Simulation summary

rhombohedral Hf2Fe2Be15 [R-3m] / DFT (r2SCAN) / calculated energy band gap 0.00 eV
Tl5Gd3O12 [R-3] / DFT (r2SCAN) / enthalpy of formation -1.86 eV/atom
orthorhombic cobalt diselenide / DFT (r2SCAN) / bulk modulus K 100 GPa
monoclinic KCaZnTa2N5 [Cc] / hybrid DFT (HSE06) / volume 15.7 A^3/atom